{"compound": "monoclinic Pt₃NiSi₄", "space_group": "#6", "system": "neutral Ni self-interstitial (Niᵢ), 32-atom host supercell, chemical potentials taken from the elemental phases", "method": "PBEsol", "energy of formation [eV]": 0.25}
{"compound": "tetragonal iron(II) telluride", "system": "neutral Fe self-interstitial (Feᵢ), 32-site supercell, μ_Te at the Te-rich limit", "method": "r2SCAN", "remark": "doubtful: it includes the strain energy of another functional's geometry", "energy of formation [eV]": 0.07}
{"compound": "CuAu-ordered Ga2SbAs", "space_group": "P-4m2", "system": "neutral Sb interstitial, 32-atom cell, from the pure elements", "method": "PBE+D3(BJ)", "remark": "doubtful: it includes the strain energy of another functional's geometry", "energy of formation [eV]": 2.86}
{"compound": "hexagonal Cu₂SnBi", "space_group": "#187", "system": "neutral Bi antisite on the Cu site (BiCu), 32-atom host supercell, chemical potentials taken from the elemental phases", "method": "SCAN", "remark": "doubtful: it includes the strain energy of another functional's geometry", "energy of formation [eV]": 1.69}
{"compound": "rhombohedral ordered Mg₀.₅Cd₀.₅Sc₂Al", "space_group": "#166", "system": "neutral Sc antisite on the Cd site (ScCd), 32-atom host supercell, chemical potentials taken from the elemental phases", "method": "LDA", "energy of formation [eV]": 1.09}
{"compound": "orthorhombic titanium orthosilicate", "space_group": "#65", "system": "neutral Ti antisite on the Si site (TiSi), -2% biaxial strain in the (001) plane of the ordered structure, 24-atom supercell, referenced to the pure elements", "method": "PBE", "energy of formation [eV]": -0.98}
{"compound": "ZrPdSn", "space_group": "F-43m", "system": "neutral Sn vacancy, 24-atom cell, from the pure elements", "method": "PBE", "energy of formation [eV]": 4.05}
{"compound": "corundum vanadium(III) oxide", "space_group": "#167", "system": "neutral O monovacancy (v_O), 40-site supercell, μ_O at the O-rich limit", "method": "r2SCAN", "remark": "doubtful: it includes the strain energy of another functional's geometry", "energy of formation [eV]": 5.68}